DFT results

We ran HSE06 on Ga substituting for B (10-fold site) in Mo5B3 in Fmmm (1 in 12) and found that its substitutional energy is 0.81 eV.
We ran HSE06 on the (010) surface of Sc6PtSe5 in C2/m (5.7 Å film) (remark: doubtful: it includes the strain energy of another functional's geometry) and found that its γ_surf is 0.81 J/m².
When NiAsO4 (110) in I4_1md (13.2 Å film) is calculated with HSE06, the maximum atom-resolved spin moment is 1.120 μB.
We ran GGA-PBEsol on ScGe2 (001) in Cmcm (7.6 Å film) and found that its N(E) within ~0.2 eV of EF is 0.558 states/eV per atom.
When the point defect Va_Li× in LiCu3MnSe4 in P-43m (36-atom cell) is calculated with r²SCAN, the mean outward relaxation of the nearest neighbours around the defect is -0.043 Å and the displacement d_max of the most displaced host atom is 0.054 Å.
When an ultrathin sheet of PoBiBr in P3m1 (2 layers) is calculated with LDA (remark: doubtful), the E_vac − E_VBM is 4.75 eV.
We ran PET-OMat-S (machine-learned potential) on a sheet of PtSSe in R-3m (1 layer) (remark: doubtful: it includes the strain energy of another functional's geometry) and found that its E_f is -0.36 eV atom⁻¹.
When the point defect Ag_Pt (site 2 of 2) in La3IrPt2 in C2/m (1 in 12) is calculated with PET-OMat-S (machine-learned potential), the substitutional energy is 2.00 eV.
When a (0001) film of NiCu2Al2 (about 10 Å thick (on the ordered crystal's own axes), with Mg for the outermost Al) is calculated with HSE06 (remark: doubtful), the maximum atom-resolved spin moment is 1.122 μB.
We ran PET-OMat-S (machine-learned potential) on LaCu2F6 (110) in C2/m (7.4 Å film) and found that its γ_surf is 0.26 J/m².
We ran r²SCAN on the point defect Ga_Cr× in Cr4NiGaS8 in I-4m2 (28-atom cell) (remark: doubtful: the cells may be in different spin or electronic states, so their differences needn't come from the stated change) and found that its N(E) within ~0.4 eV of EF is 0.158 states/eV per atom and its spin polarization ratio near the Fermi energy is -76.38 %.
We ran HSE06 on the point defect Cs_Rb (4-fold site) in Rb2PdO2 in Cmc2_1 (1 in 12) and found that its substitutional energy is 0.27 eV.
When Zn6Se5Te (10-10) in P31m (12.1 Å film) is calculated with HSE06, the γ_surf is 0.30 J/m².
When the point defect Al_Zn (site 1 of 4) in BeZn7Te8 in Amm2 (1 in 14) is calculated with r²SCAN+D3(BJ)-ATM+SOC (remark: doubtful: it includes the strain energy of another functional's geometry), the substitutional energy is 1.60 eV.
We ran PET-OMat-S (machine-learned potential) on TiSn2S2Te4 in C2/m (remark: doubtful: it includes the strain energy of another functional's geometry) and found that its E_f is -0.35 eV atom⁻¹.
We ran mBEEF on the point defect Va_Sn× (site 3 of 3) in La2Ag3CuSn4 in P-4m2 (30-atom cell, from the pure elements) (remark: doubtful: it includes the strain energy of another functional's geometry) and found that its formation energy E_f is 1.62 eV.